TiS2 (space group P-3m1), sheet, 4 layers by PBE+D3(BJ) -> vacuum work function 5.83 eV
BiNbC2 (space group R3m, No. 160), sheet, 4 ML by vdW-DF (remark: doubtful) -> vacuum work function 5.58 eV